Calculated properties

SiNH$_6$F (R3m) was studied in rev-vdW-DF2, where its volume per atom equals 10.2 Å^3/atom.

Al$_4$SnSiS$_2$ (I$\bar{4}$) was studied in DFT-HSE06, where its volume per atom equals 23.1 Å^3/atom.

CrTi$_2$ZrN$_4$ (R3m) was studied in MACE-MPA-0 (machine-learned potential), where its volume per atom equals 10.0 Å^3/atom.

HgInPTe (R3m) was studied in r²SCAN+D3(BJ) (remark: doubtful: it includes the strain energy of another functional's geometry), where its ΔE$_f$ equals -0.23 eV per atom.

B3 beryllium selenide (-3% isotropic strain within the (111) plane) was studied in PET-OMat-S+D3(BJ) (machine-learned potential), where its energy difference ΔE with respect to the unstrained lattice equals 19.52 meV/atom and its average in-plane normal stress (+ tensile, − compressive) equals -6.562 GPa.

Within TM, PbMg$_2$O$_3$ (Immm) is found to have a CBM effective mass of 0.30 m0.

Co5Ga4Al (P4/mmm) was studied in DFT-HSE06 (remark: doubtful: the average over energy may be far from the value at the Fermi level itself, and can even change the other way), where its density of electronic states g(E) within roughly 0.2 eV on either side of the Fermi level equals 0.266 states/eV per atom.

Hf$_2$SnS$_5$Te (P3m1) (+3% isotropic strain within the (0001) plane) was studied in r²SCAN+D3(BJ), where its volume per atom equals 24.8 Å^3/atom.